Simulation summary

rev-vdW-DF2//r2SCAN+rVV10 predicts that the reaction O-SiH2(SiH3)* + O3 → O-SiH(SiH3)(OOOH)* (oxidant's insertion; following O-H* + Si3H8 → O-SiH2(SiH3)* + SiH4; the grafted Si is bonded to one O of the surface) on α-cristobalite SiO2(101) with 4.9 Q3 silanols (single Si-OH) per nm² (in-plane supercell area 1.63 nm²) (remark: not checked against measurements; one determinant describes ozone poorly) has an Ea from the adsorbed state of 0.14 eV, a saddle-point energy relative to the separated reactants of -0.18 eV, an activation energy of the reverse reaction of 3.19 eV and an overall kinetic barrier (largest cumulative energy climb between any state and a later one) of 0.14 eV.